Computed values

Compound	Space group	Case	Functional	Energy difference ΔE with respect to the unstrained lattice [meV atom⁻¹]	Longitudinal stress in uniaxial tension (+) or compression (−) [GPa]
Sn2SeTe	Cm	-0.75% uniaxial strain along [001]	GGA-PBEsol	0.316	-0.414